DFT results

Crystal  Case  Method  Remark  Lower limit on νi of the TS imaginary mode [cm-1]
(101) face of α-cristobalite (SiO₂) bearing 4.9 single silanols (≡Si–OH) per square nanometre  reaction O-H* + Pd(acac)2 → O-Pd(acac)* + Hacac (first ligand exchange), calculated in a cell of 1.63 square nanometers  r2SCAN+rVV10  so low a frequency is only rough  87